- TaAs (I41md), (110) surface, 3.6 Å thick film: DFT-PBEsol mean distance to the nearest neighbour 2.545 Å, distance between the film's outermost nuclei 3.034 Å, shortest distance between two atoms 2.534 Å
- ordered NiGe0.5Si0.5 (P21/m), (010) surface, 3.4 Å thick film: DFT-PBE mean distance to the nearest neighbour 2.256 Å, distance between the film's outermost nuclei 3.098 Å, shortest distance between two atoms 2.213 Å
- Si3CGe2 (Imm2), (100) surface, 7.2 Å film: DFT-PBEsol mean distance to the nearest neighbour 2.028 Å, distance between the film's outermost nuclei 6.120 Å, shortest distance between two atoms 1.797 Å
- Sn4Ni3 (C2/m), (001) surface, 15.0 Å thick film: DFT-PBEsol mean distance to the nearest neighbour 2.547 Å, distance between the film's outermost nuclei 13.13 Å, shortest distance between two atoms 2.462 Å